Simulation summary

ScRh3 (Pm-3m) by PBEsol (remark: not checked against measurements) → product ρλ of resistivity and mean free path (constant mean free path) 7.09 ×10⁻¹⁶ Ω m²
gaseous BBr3(py), name: tribromo(pyridine)boron by ωB97X-D3(BJ) → largest Br-B-N angle 111 degrees
amorphous In2O3, O atom (bonded to 4 In; 3.71 Å from the defect) at an O vacancy (charge +2; the missing O was bonded to 4 In; nearest metals In at 2.2 Å, In at 2.4 Å, In at 2.4 Å, In at 2.7 Å and In at 4.0 Å) by LAK on r2SCAN geometries (remark: such values missed their lab check; a learned potential made the glass) → quadrupole coupling C_Q of ¹⁷O -1.57 MHz
La(iPrCp)3 adsorbed on α-cristobalite SiO2(101) with 4.9 single silanols per nm², 0.61 intact molecules per nm² by r2SCAN+rVV10 → deformation energy of the surface 0.24 eV, deformation energy of the adsorbate 0.34 eV, interaction energy of the deformed adsorbate and surface -2.08 eV, nonlocal dispersion term of the adsorption energy -0.76 eV
monoclinic HfO2 (P21/c), Ti on Hf's site next to a vacancy of O, charge 0, spin 1, on the O site with 3 Hf at a mean 2.08 Å, about C1 symmetry, nucleus: Ti with 6 O at 2.04 to 2.26 Å, part of the defect and with the most spin by HSE06 (remark: transition-metal guests' couplings missed their lab check; much of the isotropic part may be the PAW potential's error; the orbital term is left out, and may be large) → principal ⁴⁷Ti hyperfine value (smallest in size) -1.83 MHz, principal ⁴⁷Ti hyperfine value (middle in size) 7.69 MHz, principal ⁴⁷Ti hyperfine value (largest in size) 28.9 MHz, core-polarization part of the isotropic ⁴⁷Ti hyperfine coupling 36.1 MHz
Langmuir–Hinshelwood step cyclo[CCHCH₂CHCHCHCH₂CH](a) + O(a) → cyclo[CCCH₂CHCHCHCH₂CH](a) + OH(a) over Rh(111) by optB88-vdW//rev-vdW-DF2 (remark: not checked against measurements) → reaction energy (each species adsorbed separately) 0.19 eV
(0001) face of bare ruthenium, ordered monolayer of the thiol C4H10S (R-SH → RS* + ½ H2, R = butyl), areal density 5.29 nm⁻², 1-molecule supercell by rev-vdW-DF2 (remark: this kind of calculation missed its lab check) → monolayer thickness (from the uncoated surface's top atom to the molecules', not counting H) 7.1 Å
the gas-phase ion-pair formation e⁻ + nBu → C2H5⁻ + C2H4⁺ + e⁻, parent molecule: butyl radical by r2SCAN-D4//ωB97X-D3(BJ) (remark: not checked against measurements) → thermochemical threshold energy at 0 K 11.59 eV
pristine monoclinic ZrO₂(-111), etch step *OH + *OH → *O + H2O(g) (H2O forming from OH and a neighbouring OH; once the site has reacted with 2 HBr), cell area 1.33 nm² by ωB97M-V//r2SCAN+rVV10 (remark: not checked against measurements; other bonds change too; the initial surface may have a lower form) → reaction energy (to the separated products, at the best site found) 1.37 eV
Mo(110) surface with a 1/2 ML (2×1) oxygen overlayer in threefold sites, surface Mo atom (bonded to O and 10 Mo, and to 2 N of the adsorbate; 1.1 Å below the adsorbate-free surface's top heavy atom) beside intact adsorbed benzotriazole, adsorbed at an areal density of 0.89/nm² by r2SCAN ΔSCF on r2SCAN+rVV10 geometries (remark: its lab check passed, but had no case like this) → core-level Mo 3d5/2 binding energy (from the Fermi level, calibrated to one measured line) 228.21 eV, core-level Mo 3d5/2 binding-energy shift (relative to the substrate's own line) 0.31 eV, initial-state part of the Mo 3d5/2 shift (relative to the substrate's own line) 0.46 eV, final-state (screening) part of the Mo 3d5/2 shift (relative to the substrate's own line) -0.15 eV
post-reactive complex in the gas-phase abstraction reaction of O atoms with SiH₃N(CH₃)₂ to give SiH₂N(CH₃)₂ and OH, on the triplet surface by ωB97X-D3(BJ) → entropy at 298 K and 1 bar relative to the separated reactants -105.1 J/(mol K), total Hirshfeld charge on the first reactant's atoms 0.21 e, net spin population on the first reactant's atoms 1.03
zircon-type ZrSiO₄, yttrium atom occupying a zirconium lattice site (YZr), most stable configuration of each charge state by DD-r2SCAN (remark: not checked against measurements) → relaxation volume (charge -1, Fermi level at the valence band top) 8.4 Å³, relaxation volume (charge -1, Fermi level at the conduction band bottom) 4.1 Å³, slope of the formation energy with tensile biaxial strain in the (001) plane (charge -1, Fermi level at the valence band top) -160 meV/%, slope of the formation energy with tensile strain under uniaxial stress along [100] (charge -1, Fermi level at the valence band top) -76 meV/%
clean (100)-oriented TiN surface, reaction Ru(tmm)(CO)3 → Ru(tmm)(CO)2* + CO* (Ru(tmm)(CO)3 = tricarbonyl(trimethylenemethane)ruthenium) at a full inhibitor layer of 3-hexyne (bound by hexyne → C6H9* + ½ H2; 2.8 per nm²), supercell area of 1.78 nm² by rev-vdW-DF2//r2SCAN+rVV10 (remark: not checked against measurements; from a constrained structure, not a true saddle; its electronic state is in doubt) → activation barrier (from the adsorbed state) 1.82 eV
gaseous YH3, name: yttrium trihydride by ωB97M-V without VV10//ωB97X-D3(BJ) → dipole moment 0.27 D
reaction [ZrF(OH)₃(H₂O)₂](aq) ⇌ [ZrF(OH)₄(H₂O)]⁻(aq) + H⁺(aq) by r2SCAN-D4/SMD//B3LYP-D4 with 12 explicit outer waters (remark: the same calculation in ωB97M-V/SMD missed its lab check; the method's mean absolute error on like measurements is 2.6 log units) → pKa at 25 °C 2.8
the gas-phase reaction SiHCl3 + HF → SiFCl3 + H2 by transition-state theory on CCSD(T)//PBE0-D3(BJ) (remark: not checked against measurements; the barrier from the reactants' complex may be much higher) → log10 of the rate per molecule in s⁻¹ under 100 Pa of the co-reactant (200 °C) -13.8, log10 of the rate per molecule in s⁻¹ under 100 Pa of the co-reactant (300 °C) -10.8, log10 of the rate per molecule in s⁻¹ under 100 Pa of the co-reactant (400 °C) -8.7